DFT results

| Formula | System | Method | Remark | V_rel (q = -1, EF = VBM) [Å^3] | Ω_rel for q = -1 with EF at the conduction-band minimum [Å^3] |
|---|---|---|---|---|---|
| zircon-type ZrSiO₄ | La_{Zr}–N_{O} pair, ground-state structure at each charge state q | r²SCAN | the pair may not be bound; not checked against measurements | 19.6 | 15.2 |